First-principles data

compound  symmetry  case  method  remark  result
intermediate of the gas-phase ligand exchange Ti(N(CH3)2)2Cl2 + BH3 → TiH(N(CH3)2)Cl2 + BH2N(CH3)2  -  singlet state, old and new bonds both present  ωB97X-D3(BJ)  -  r_B–N (bond formed during the reaction) 1.53 angstrom; Mayer bond order of the B–N bond formed in the reaction 0.89
dication [Co(C2HO4)(H2O)5]²⁺ in water  -  octahedral, singlet, ligand bound by 1 carboxyl O, protonated at carboxyl O; ligand, in any protonation state: oxalate  ωB97M-V/SMD//B3LYP-D4 with no outer waters  -  IAO charge on Co 1.51 e; Knizia IAO charge on the oxalate ligand -0.57 e; IAO group charge averaged over the water ligands 0.21 e; most positive IAO partial charge among the hydrogen atoms 0.457 e
dissociation of adsorbed BHOC(CH3)(CHC(CH3)(O)) into adsorbed BOC(CH3)(CHC(CH3)(O)) and an adsorbed H atom on the (100) surface of Ir  -  -  harmonic transition-state theory on rev-vdW-DF2  this method missed its lab check on barriers; the saddle is mainly another motion than the bond's breaking  log10(k1/s⁻¹), forward step, T = 200 °C 12.3; log10(k1/s⁻¹), forward step, T = 300 °C 12.4; log10(k1/s⁻¹), forward step, T = 400 °C 12.5; log10 of the reverse rate coefficient in s⁻¹ per surface site at 300 °C, for unit coverages of the reacting species 2.8
baddeleyite-type HfO2  -  substitutional S on the O site next to substitutional Sn on the Hf site, charge -1, spin 1/2, on the O site with 3 Hf at a mean 2.08 Å, about C1 symmetry, nucleus: O with 3 Hf at 2.07 to 2.12 Å, 5.01 Å from the atom with the most spin  PBEsol on HSE06 geometries  this charge is never the stable one  ¹⁷O Fermi contact term -9.73 MHz; electron–nuclear dipolar coupling constant T for ¹⁷O (A∥ = A_iso + 2T) -3.89 MHz; Voronoi spin population of the atom 0.029 electrons
antipolar orthorhombic (Pbca) Hf0.5Zr0.5O2 doped with 12.5 cat.% Ce  -  epitaxial constraint: polar phase (111), biaxial strain 0%, orientation of lowest energy for this phase, 1 SQS, Hf14Zr14Ce4O64  HSE06 on r2SCAN+rVV10 geometries  not checked against measurements  E_HOMO − E_HOMO(polar Pca2_1 film), anion-aligned -0.10 eV; ΔE_CBM vs polar Pca21 film (anion alignment) -0.01 eV
In-Ga-Zn oxide (amorphous, 2:1:3 metal atomic ratio)  -  Ga atom (bonded to 4 O at 1.80 to 1.88 Å), melt-quench model no. 7, without defects  r2SCAN  such values missed their lab check; a learned potential made the glass  C_Q (e²qQ/h) of ⁷¹Ga -13.3 MHz; asymmetry ηQ of the quadrupole coupling tensor 0.26
Ta(110) bearing 0.8 terrace F per nm²  -  etch step *TaF + *F → TaF2(g) (the Ta is an adatom, and takes F from the terrace), periodic surface cell, 1.23 nm² in area  RPBE//r2SCAN+rVV10  not checked against measurements; its electronic state is in doubt  energy change of the surface reaction up to the adsorbed products, without desorption -0.36 eV
splitting of surface-bound N₂H₄ into 2 surface-bound NH₂ fragments on molybdenum(321) with a pre-existing chlorine coverage of 7.2 atoms per nm²  -  surface cell area 1.11 nm²  harmonic transition-state theory on optB88-vdW//rev-vdW-DF2  the same calculation in rev-vdW-DF2 missed its lab check on clean surfaces' barriers; any barrier to entering the layer is left out  decadic logarithm of the reactive sticking coefficient at 300 °C in the absence of blocking by the layer 0.0
dissociation of adsorbed Si3H8 into adsorbed SiH3SiH2SiH2 and H on Ni/Si-terminated NiSi(010) (b < a < c setting)  -  -  harmonic transition-state theory on rev-vdW-DF2  this method missed its lab check on barriers; an adsorbate has partly split; the barrier may be too low, as DFT didn't follow the whole path  log10 of the reverse rate coefficient in s⁻¹ per surface site at 300 °C, for unit coverages of the reacting species 3.9
single H atom on a freestanding h-BN monolayer with one N vacancy  -  faces of the relaxed defect differ, and one is labelled the upper face  RPBE-D3(0) on r2SCAN+rVV10 geometries  r2SCAN+rVV10 missed the one such barrier measured; only between two bound sites, not for getting free; leaving the opening costs more; partly strain, at r2SCAN+rVV10's lattice constant  top-to-bottom penetration barrier from the landing site 1.92 eV; barrier to pass through the sheet from where it lands, from below 1.93 eV
aqueous cleavage of the Si-P bond of SiH2(OH)-PH2 (a cluster model of phosphorus-doped silicon) by water (helped by NH3)  -  with 3 extra explicit water molecules and 1 M etchant, via an associative route  ωB97M-V/SMD//B3LYP-D4  this method missed its lab check  electronic energy of the post-reactive complex measured from the reactants at infinite separation -104.4 kJ/mol
V_As near the In0.5Al0.5As/In0.5Ga0.5As(001) interface, with the In0.5Al0.5As pseudomorphic  -  0.7 Å into the In0.5Ga0.5As from interface 1, at a site bonded to 1 Al + 1 Ga + 2 In  TASK  one site in one model; one charge is only metastable; the same calculation in HSE06 missed its lab check  (+3/+2) charge transition level above the VBM of In0.5Ga0.5As -0.28 eV; (+3/+1) charge transition level above the VBM of In0.5Ga0.5As -0.54 eV; (+2/+1) charge transition level above the VBM of In0.5Ga0.5As -0.80 eV; (-1/-2) charge transition level above the VBM of In0.5Ga0.5As 1.17 eV
bare a-Al2O3  -  one impact of a neutral 15 eV Ar atom, incidence along the surface normal, lateral distance 0.79 Å to the O atom 0.6 Å below the top and 0.88 Å to the Al atom 1.2 Å below the top, slab temperature 0 K, at peak projectile force  r2SCAN+rVV10 on r2SCAN geometries  not checked against measurements; one trajectory, not a mean; a learned potential made the glass  potential energy U, with U = 0 for the slab at rest and the projectile infinitely far away 8.78 eV
gaseous SnCl3(OMe)  -  name: trichloro(methoxo)tin  binary-encounter-Bethe (BEB) theory on G0W0 levels//ωB97X-D3(BJ)  not checked against measurements  electron-impact total ionization cross section (TICS) at 100 eV 17.1 Å²; electron-impact total ionization cross section (TICS) at 200 eV 13.4 Å²; electron-impact total ionization cross section (TICS) at 500 eV 7.74 Å²; electron-impact total ionization cross section (TICS) at 1000 eV 4.66 Å²
CHF3 adsorbed on bare θ-TaN(0001), ending in Ta  -  coverage 1.12 per nm², intact  vdW-DF2  the same calculation in r2SCAN+rVV10 missed its lab check; the surface is metastable, as it has a lower form  adsorption energy E_ads (negative = exothermic) -0.16 eV
gaseous Sn(Me-amd)2  -  name: bis(N,N'-dimethylacetamidinato)tin  ωB97M-V//ωB97X-D3(BJ)  not checked against measurements; the ion is at best metastable; a dipole-bound anion wouldn't show in this basis  EA (adiabatic, to the rearranged anion) -0.05 eV
In-Ga-Zn oxide (amorphous, 2:3:1 metal atomic ratio)  -  Ga atom (bonded to 5 O; 2.50 Å from the defect) at interstitial H (charge +1; as a hydroxyl; nearest metals Ga at 2.4 Å, Ga at 2.5 Å, Ga at 2.6 Å, In at 2.8 Å and Zn at 2.8 Å)  HSE06 on r2SCAN geometries  such values missed their lab check; a learned potential made the glass  C_Q (e²qQ/h) of ⁷¹Ga 21.7 MHz
anatase TiO2  I4_1/amd, no. 141  substitutional N on the O site, total magnetic moment 2 μB for q = +3 and 1 μB for q = +2, metastable configuration at q = +3  DD-r2SCAN  one charge is never the lowest (negative U); such values missed their lab check  vertical emission energy for radiative electron capture at charge state +3 0.86 eV
the reaction Ni(CO)4* → Ni(CO)3* + CO* on Al/Ni-terminated NiAl(110) precovered with 2.1 CH3CH(CH2)CH3 per nm²  -  0.94 nm² cell  harmonic transition-state theory on RPBE//rev-vdW-DF2  no saddle, as the path falls straight to the products; may be too fast, as any rise to the separated fragments isn't counted  decadic logarithm of the reactive sticking coefficient at 300 °C in the absence of blocking by the layer -10.8
solution-phase Si-Si bond oxidation of Si(OH)3-SiH2SiH3 (Si cluster model, oxidizer: H2O2, solvent: water)  -  microsolvated by 3 additional H2O, c(etchant) = 1 mol/L, oxidation in multiple steps  LC-ωPBE-D3(BJ)/SMD//B3LYP-D4  this method missed its lab check  ΔG(separated reactants → reactant complex) at 25 °C 22.9 kJ/mol; Gibbs free energy difference ΔG at 25 °C of transition state 1 (Si-O formation accompanied by H transfer) with respect to the sum of the isolated reactants 71.0 kJ/mol; Gibbs free energy of the intermediate (adduct) relative to the separated reactants at 25 °C 75.0 kJ/mol; second transition-state free energy at 25 °C for silicon–oxygen bond formation with hydrogen transfer and cleavage of the Si–Si and O–O bonds, referenced to infinitely separated reactants 130.5 kJ/mol; free energy of the product complex with respect to the isolated reactants at 25 °C -513.9 kJ/mol
hexagonal GeO2  -  substitutional Al on the Ge site next to substitutional N on the O site, charge 0, spin 1, about C1 symmetry, nucleus: O with 1 Al at 1.71 Å and 1 Ge at 1.72 Å, 2.76 Å from the atom with the most spin  PBEsol on HSE06 geometries  -  ¹⁷O Fermi contact term -4.73 MHz; electron–nuclear dipolar coupling constant T for ¹⁷O (A∥ = A_iso + 2T) -6.81 MHz; ¹⁷O NQCC -5.36 MHz; Voronoi spin population of the atom 0.087 electrons
tetragonal (P42/nmc) HfO2 with Y on 9.38% of the cation sites and V on 9.38% of the cation sites  -  stress-free, one quasi-random Hf26Y3V3O64 cell  r2SCAN+rVV10  this method missed its lab check  relative energy (polar Pca2_1 phase = 0) -19.6 meV per formula unit
(0001) surface of ruthenium with every fcc hollow occupied by one hydrogen atom  -  Si atom (in C8H22N2Si; bonded to H and 2 N, and to 2 Ru of the surface) of reacted SiH2(NHtBu)2 (turned into C8H23N2Si (with H from the slab, on Ru)), adsorbed at a surface density of 0.63 × 10¹⁴ per cm²  RPBE ΔSCF on r2SCAN+rVV10 geometries  its lab check passed, but had no case like this; other products may be lower  Si 2p3/2 binding energy (referenced to the Fermi level, calibrated to one measured line) 101.20 eV
amorphous Ga-Zn-O with Ga:Zn = 1:1  -  Zn atom (bonded to 4 O; 3.85 Å from the defect) at an O vacancy holding two H (charge +2; as one H on metal and a hydroxyl; the missing O was bonded to 2 Ga and 1 Zn; nearest metals Ga at 1.8 Å, Zn at 2.2 Å, Ga at 2.9 Å, Zn at 3.1 Å and Ga at 3.2 Å)  LAK on r2SCAN geometries  such values missed their lab check; a learned potential made the glass  ⁶⁷Zn quadrupole coupling C_Q (eQV_zz/h) -27.5 MHz